DFT results

We ran PBEsol on r2SCAN geometries on an excess Mo atom in non-crystalline La₂O₃ (charge +3, Fermi level at mid-gap, mean over cells' lowest sites) (remark: not checked against measurements; a learned potential made the glass; the glass settled further in some cells; this method may prefer other sites) and found that its solution energy (against bulk Mo) is 1.09 eV and its solution energy (against a free Mo atom) is -6.03 eV.
We ran r2SCAN+rVV10 on r2SCAN geometries on nickel interstitial in hydrogenated SiCN glass, 39 at.% hydrogen (charge +2, Fermi level at mid-gap, mean over cells' lowest sites) (remark: not checked against measurements; the glass is a bond-switching model; the glass settled further in some cells) and found that its solution energy (against bulk Ni) is 4.01 eV and its solution energy (against a free Ni atom) is -0.83 eV.
We ran r2SCAN on r2SCAN+rVV10 geometries on one Xe atom in amorphous organosilicate dielectric (SiCOH) averaging 0.33 methyl groups per silicon atom (simulated as Si₃₀C₁₀O₅₅H₃₀) (at one cell's lowest site, centred 2.61 Å from the nearest atom of the undisturbed glass, closest contact Xe to H 2.98 Å) (remark: not checked against measurements; the glass is a bond-switching model) and found that its solution energy (from the free gas, negative if bound) is 0.03 eV.
When Li replacing Si (LiSi) in TaSi₂ [P6₂22, No. 180] (rich limits set by the pure elements or spontaneous vacancies, ignoring other compounds) is calculated with RPBE on r2SCAN geometries (remark: not checked against measurements), the solution energy (Ta-rich, Li from bulk Li) is 0.07 eV and the solution energy (Si-rich, Li from bulk Li) is 0.74 eV.
When an extra Ca atom in amorphous AlN (charge 0, mean over cells' lowest sites) is calculated with HSE06 on r2SCAN geometries (remark: not checked against measurements; a learned potential made the glass), the solution energy (against a free Ca atom) is -1.36 eV.
When Cu replacing C (CuC) in HfC [Fm3̄m, No. 225] (rich limits set by the pure elements or spontaneous vacancies, ignoring other compounds) is calculated with optB86b-vdW on r2SCAN geometries (remark: not checked against measurements), the solution energy (Hf-rich, Cu from bulk Cu) is 1.95 eV and the solution energy (C-rich, Cu from bulk Cu) is 3.37 eV.
We ran r2SCAN on r2SCAN+rVV10 geometries on one NO molecule in a-SiC:H (42 at.% H, Si₄₀C₄₄H₆₀) (at one cell's lowest site, centred 2.91 Å from the nearest atom of the undisturbed glass, closest contact O to H 2.60 Å) (remark: not checked against measurements; the glass is a bond-switching model; the search can miss sites where the gas takes an electron or reacts) and found that its solution energy (from the free gas, negative if bound) is -0.14 eV.
We ran PBEsol on rescaled r2SCAN geometries on B bound to the C vacancy in TaC [Fm3̄m, No. 225] (B next to 6 Ta, including the vacancy's formation, B taken from B2H6 with release of H2, removed C referred to the pure element) (remark: not checked against measurements) and found that its solution energy (without zero-point energy) is 0.05 eV and its solution energy (with zero-point energy from r2SCAN) is -0.26 eV.
When one Ne atom in amorphous SiO2 of ordinary density, built by bond switching (at one cell's lowest site, centred 2.83 Å from the nearest atom of the undisturbed glass, closest contact Ne to O 2.85 Å) is calculated with r2SCAN on r2SCAN+rVV10 geometries (remark: not checked against measurements; the glass is a bond-switching model), the solution energy (from the free gas, negative if bound) is -0.06 eV.
We ran rev-vdW-DF2 on r2SCAN+rVV10 geometries on one Ne atom in hydrogenated silicon nitride glass (SiN:H, H atomic fraction 20%) represented by Si₄₄N₆₂H₂₆ (at one cell's lowest site, centred 2.27 Å from the nearest atom of the undisturbed glass, closest contact Ne to H 2.31 Å) (remark: not checked against measurements; the glass is a bond-switching model) and found that its solution energy (from the free gas, negative if bound) is 0.03 eV.
When the H–vacancy complex in W [Pm3̄n, No. 223] (the lowest of the inequivalent W sites, H next to 4 W, including the vacancy's formation, H taken from H2 gas) is calculated with r²SCAN (remark: not checked against measurements), the solution energy (without zero-point energy) is 3.39 eV and the solution energy (with zero-point energy) is 3.41 eV.
We ran r²SCAN on the O–vacancy complex in Os [P6₃/mmc, No. 194] (O next to 3 Os, including the vacancy's formation, O taken from H2O with release of H2) (remark: not checked against measurements) and found that its solution energy (without zero-point energy) is 4.82 eV and its solution energy (with zero-point energy) is 4.61 eV.
When one H2O molecule in ZrO₂ (amorphous) (at one cell's lowest site, centred 2.34 Å from the nearest atom of the undisturbed glass, closest contact H to O 1.57 Å) is calculated with PBE0-D3(BJ) on r2SCAN+rVV10 geometries (remark: not checked against measurements; a learned potential made the glass; for the intact gas, which may also react with the glass), the solution energy (from the free gas, negative if bound) is -0.89 eV.
We ran PBEsol on rescaled r2SCAN geometries on O trapped at a vacancy in Pt [Fm-3m] (O next to 3 Pt, including the vacancy's formation, O taken from H2O with release of H2) (remark: not checked against measurements; run without spin, though r2SCAN would give the crystal moments) and found that its solution energy (without zero-point energy) is 3.96 eV and its solution energy (with zero-point energy from r2SCAN) is 3.75 eV.
We ran r²SCAN on an extra Ga atom in amorphous SiOₓ with x = 1.5 (charge +1, Fermi level at mid-gap, mean over cells' lowest sites) (remark: not checked against measurements; the glass is a bond-switching model) and found that its solution energy (against bulk Ga) is 1.74 eV and its solution energy (against a free Ga atom) is -1.10 eV.
When one He atom in Ta₂O₅ (amorphous) (at one cell's lowest site, centred 2.62 Å from the nearest atom of the undisturbed glass, closest contact He to O 2.65 Å) is calculated with r2SCAN+rVV10 (remark: not checked against measurements; a learned potential made the glass), the solution energy (from the free gas, negative if bound) is -0.02 eV and the zero-point correction to the solution energy is 0.03 eV.